Simulation summary

When the (100) face of AlSb (I-4m2) (film thickness 10.9 Å) is calculated with GGA-PBEsol, the surface energy is 0.54 J m⁻².

We ran GGA-PBEsol on the (010) face of La2ScInO6 (P21/c) (film thickness 11.7 Å) and found that its surface energy is 1.10 J m⁻².

When the (110) surface of thortveitite (Sc2Si2O7) (C2/m) (15.2 Å film) is calculated with GGA-PBEsol, the surface energy is 0.96 J m⁻².

When the (001) face of Na3SbS4 (I-43m) (film thickness 14.2 Å) is calculated with GGA-PBEsol, the surface energy is 0.26 J m⁻².

When the (100) surface of WGeSi (Ibam) (8.0 Å film) is calculated with r²SCAN (remark: doubtful: it includes the strain energy of another functional's geometry), the surface energy is 2.05 J m⁻².

We ran r²SCAN on the (11-20) face of Mg2Sn2As3 (R3m) (film thickness 10.1 Å) (remark: doubtful: it includes the strain energy of another functional's geometry) and found that its surface energy is 0.41 J m⁻².

When the (001) face of C49 HfSi2 (film thickness 9.1 Å) is calculated with MACE-MPA-0 (machine-learned potential), the surface energy is 1.84 J m⁻².

We ran MS2 on the (100) face of LaTe2 (Pma2) (film thickness 15.8 Å) (remark: doubtful: it includes the strain energy of another functional's geometry) and found that its surface energy is 0.67 J m⁻².